Computed values

Formula & System & Method & Remark & E$_{seg}$ vs. substitutional solute in bulk Ru (E$_{seg}$ < 0: segregation favored) [eV] \\
\hline
hcp Ru (11-22)[1-100] symmetric tilt grain boundary containing Pd & Ru substitutional site, 2.3 Å off the boundary plane, 1 solute/0.95 nm² & r2SCAN meta-GGA & this method missed its lab check & -0.05 \\
Mn at the Ru(0001)/TiN(001) coincidence interface & solute on the most open Ru site, one per 1.01 nm², 16:11 cell match, 4.3° rotation, TiN strain 3.1% and -0.2% & r2SCAN meta-GGA & not checked against measurements; an idealized interface, with no sites tried inside the TiN & -0.23 \\